Within DFT-HSE06, an Au dopant on a C site (AuC) in β-silicon carbide (charge +3) (remark: from a small supercell, whose images affect the defect strongly) is found to have an Au–Si distance to the 4 nearest Si neighbors of 2.30 Å and an Au–Si stretching force constant for the 4 nearest Si neighbors of 11.7 eV/Å². A substitutional Au dopant (AuSi) in silicon-I (charge +1) was studied in DFT-PBEsol (remark: rough, as its electronic state depends on the k-points), where its Au–Si distance to the 4 nearest Si neighbors equals 2.41 Å.